Simulation summary

- monoclinic K3VO3S [P21/m], S vacancy: DD-RSH-CAM (remark: further charges may be stable) transition level above valence band (+2/+1) 0.15 eV, transition level below conduction band (+2/+1) 6.27 eV, transition level above valence band (+1/0) 3.85 eV, transition level below conduction band (+1/0) 2.56 eV
- rhombohedral ordered Mg0.5Zn0.5O [R-3m], H at an interstitial site: DD-RSH-CAM transition level above valence band (+1/-1) 5.43 eV, transition level below conduction band (+1/-1) 0.62 eV
- monoclinic HgCd2S3 [Cc], Hg on the Cd site, Wyckoff site 4a, x = 0.5, y = 0.08, z = 0.5: DD-RSH-CAM transition level above valence band (+2/0) 0.12 eV, transition level below conduction band (+2/0) 1.81 eV
- cubic CaF2 [Fm-3m], La–Na defect pair (La_Ca–Na_Ca): PBE0 (remark: the host may rearrange around La_Ca–Na_Ca(-2)) transition level above valence band (-1/-2) 9.53 eV
- BaSi2O5 [Pnma], interstitial O: HSE06 transition level above valence band (+2/+1) 0.42 eV, transition level below conduction band (+2/+1) 6.18 eV, transition level above valence band (+1/0) 1.23 eV, transition level below conduction band (+1/0) 5.37 eV, transition level above valence band (0/-1) 3.25 eV, transition level below conduction band (0/-1) 3.36 eV
- cubic Bi2Pt2O7 [Fd-3m], Cl replacing O, frac. coords [0.42, 0.12, 0.12], Wyckoff symbol 48f: DD-RSH-CAM (remark: further charges may be stable) transition level above valence band (+1/0) 1.82 eV, transition level below conduction band (+1/0) 0.63 eV
- monoclinic Ga2O3, Fe–S defect pair (Fe_Ga–S_O): HSE06 (remark: Fe_Ga–S_O(+5) may not be converged; Fe_Ga–S_O(+4) may not be converged; the host may rearrange around Fe_Ga–S_O(+5)) transition level above valence band (+5/+4) 0.83 eV, transition level below conduction band (+5/+4) 3.35 eV
- K4Er3ScO8 [R-3m], N on O's site, site 18h at 0.16 0.84 0.56: r2SCAN with HSE06 band edges (remark: 4f levels left out) transition level above valence band (+3/+1) 0.99 eV, transition level below conduction band (+3/+1) 4.51 eV, transition level above valence band (+1/0) 1.41 eV, transition level below conduction band (+1/0) 4.08 eV, transition level above valence band (0/-1) 2.36 eV, transition level below conduction band (0/-1) 3.14 eV
- wurtzite InP [P63mc], C replacing P: r2SCAN+rVV10 with HSE06 band edges transition level above valence band (0/-1) 0.06 eV, transition level below conduction band (0/-1) 1.42 eV; vs experiment: InP (F-43m): defect level above the valence band 41 meV (for C, acceptor, P site), defect level above the valence band 43 meV, or 0.043 eV (for C, acceptor, photoluminescence)
- m-HfO2, Sc replacing Hf: HSE06 transition level above valence band (0/-1) 0.56 eV, transition level below conduction band (0/-1) 5.13 eV
- SrLaInO4 [Pca21], In vacancy: r2SCAN with HSE06 band edges (remark: further charges may be stable) transition level above valence band (+1/-2) 1.12 eV, transition level below conduction band (+1/-2) 3.18 eV, transition level above valence band (-2/-3) 1.51 eV, transition level below conduction band (-2/-3) 2.80 eV
- kieserite (MgSO4·H2O), O self-interstitial: HSE06 transition level above valence band (-1/-2) 4.35 eV, transition level below conduction band (-1/-2) 3.32 eV